crystal  theory  shortest film–substrate distance [Å]  interface dipole potential step ΔV [eV]
Ti<sub>3</sub>Se<sub>4</sub>(10-10) grown on Sr<sub>2</sub>PdO<sub>3</sub>(001)  r2SCAN+rVV10  1.80  1.35